DFT results

## Rh3Ni3Ag2Al8 (space group P4/mmm, #123)
PET-OMat-S (machine-learned potential) results
remark: without LO-TO splitting
highest phonon wavenumber at q = 0 (without LO–TO splitting): 332 cm⁻¹